DFT results

crystal & case & method & remark & total electron-impact ionization cross section at 50 eV [Å²] & total electron-impact ionization cross section at 70 eV [Å²] & total electron-impact ionization cross section at 100 eV [Å²] & total electron-impact ionization cross section at 200 eV [Å²] & total electron-impact ionization cross section at 500 eV [Å²] & total electron-impact ionization cross section at 1000 eV [Å²] \\
\hline
gaseous Mo(cod)(CO) & name: carbonyl(1,5-cyclooctadiene)molybdenum & binary-encounter-Bethe (BEB) theory on Hartree-Fock orbitals with an ωB97M-V threshold & not checked against measurements; Hartree-Fock's electronic state may differ from DFT's & 27.3 & 28.8 & 27.9 & 22.2 & 13.0 & 7.91 \\